We ran RPBE on r2SCAN geometries on platinum diffusing by the vacancy mechanism in IrAl (#221) (on Al's site, paired with a vacancy of Al) (remark: not checked against measurements; an upper bound; activation energies built on it missed their lab check) and found that its activation energy for migration in three dimensions is 2.38 eV and its highest saddle-point energy for solute jumps, relative to the most stable solute–vacancy pair is 1.20 eV.